First-principles data

HSEsol gives a MgCu2Se2(11-20) slab in R-3m (11.7 Å thick) a CBM depth below vacuum of 4.0 eV.
HSE06 predicts that K2CaCdSb2 in P-4m2 has a calculated largest Eg near the Fermi energy of 1.296 eV and a calculated occupied-unoccupied gap of 1.296 eV.
r²SCAN gives a neutral Sb-on-Pt antisite defect (Sb_Pt) (site 1 of 5) in LaPt5Sb in P-1 (periodic cell with 42 atoms) a near-Fermi-level density of states (DOS, window half-width ≈ 0.4 eV) of 0.403 states/eV per atom.
LDA gives the (10-11) surface of hexagonal FeGe in P6/mmm (10.6 Å film) (remark: doubtful: it includes the strain energy of another functional's geometry) an E_surf of 2.3 J m-2.
rev-vdW-DF2 gives Hf3TiS2Se4Te2 in Cm a V/N of 25 A^3/atom.
HSE06 gives Y3ScIr4 in P4/mmm (remark: doubtful) a near-Fermi-level density of states (DOS, window half-width ≈ 0.2 eV) of 0.240 states/eV per atom.
PBEsol gives Ca3Mg2Ag in P4/mmm a near-Fermi-level density of states (DOS, window half-width ≈ 0.4 eV) of 0.778 states/eV per atom.
DD-r2SCANH predicts that O-site N (N_O) (next to 1 Ge, 1 Hf and 1 Si) in HfGeSi2O8 in Cmm2 (1-in-16 replacement) has a calculated largest Eg near the Fermi energy of 4.080 eV, a calculated occupied-unoccupied gap of 4.080 eV, a total spin magnetic moment of the cell of 1 μ_B and a largest atomic spin magnetic moment of 0.691 μ_B.
HISS predicts that the (11-20) surface of ScAuIn in P63/mmc (9.5 Å film) has a calculated band-gap energy of 0.0 eV.
r2SCAN+D4 predicts that a MgZn3SSe3(010) slab in Cm (10.0 Å thick) has an E_surf of 0.5 J m-2.
LDA predicts that the neutral Sn vacancy (V_Sn) (4-fold site) in Ba2Pd4AuSn3 in P-4m2 (periodic cell with 40 atoms) has a near-Fermi-level density of states (DOS, window half-width ≈ 0.4 eV) of 0.516 states/eV per atom.
PBEsol predicts that a Ta2WSi2(100) slab in P4/mbm (13.1 Å thick) has an E_surf of 2.6 J m-2.
LDA predicts that a (110) slab of calcium nitride hydride (Ca2NH) in Fd-3m (8.8 Å thick) has a CBM depth below vacuum of 1.7 eV.
MACE-MPA-0 (machine-learned potential) gives In-site Fe (Fe_In) (site 5 of 8) in In8PAs7 in Cm (1-in-16 replacement) a substitution energy E_sub of 1.7 eV.
PBEsol+DMFT predicts that In2VFCl4 in P4/mmm has a largest long-lived d-shell local moment in the paramagnetic state of 2.020 μ_B and a largest instantaneous d-shell moment m_inst of 2.214 μ_B.
HSE12s gives molybdenum tetrabromide (MoBr4) in C2/m a calculated band-gap energy of 0.0 eV.
SCAN+rVV10 predicts that a CaNi4Si2(001) slab in P4_2/mnm (5.4 Å thick) has a near-Fermi-level density of states (DOS, window half-width ≈ 0.2 eV) of 0.471 states/eV per atom.
revPBE0 predicts that CaMg2Hg3O6 in C2/m has a bulk modulus B of 85 GPa.
PET-OMat-S (machine-learned potential) predicts that Ga substituting for Al in Ca2PdAl3 in R-3m (1 in 12) has a substitution energy E_sub of -0.2 eV.
PBEsol predicts that an IrInO4(001) slab in P2_1/c (13.1 Å thick) has an E_surf of 1.4 J m-2.
r2SCAN+rVV10 predicts that Sc3Ru2Co in P4/mmm has a near-Fermi-level density of states (DOS, window half-width ≈ 0.2 eV) of 0.567 states/eV per atom.
LDA gives Ge substituting for Pb (8-fold site) in PbZrO3 in Pbam (1 in 8) (remark: doubtful: it includes the strain energy of another functional's geometry) a substitution energy E_sub of 0.2 eV.
r2SCAN+SOC predicts that Zr substituting for W in TiWP2 in P-3m1 (1 in 9) has a substitution energy E_sub of -1.6 eV.
MS1 predicts that Ti-site Sc (Sc_Ti) in ZrTiIr2Co2Zn2 in P-4m2 (1-in-4 replacement) (remark: doubtful: the average over energy may be far from the value at the Fermi level itself, and can even change the other way) has a near-Fermi-level density of states (DOS, window half-width ≈ 0.4 eV) of 0.243 states/eV per atom.